RPBE//PBE0-D3(BJ) predicts that the gas-phase reaction Al(CH3CH(CH2)CH3)Br2 → Al(CH3CHCH2)Br2 + CH3 (remark: not checked against measurements) has a ΔrH(298 K) of 278.1 kJ/mol.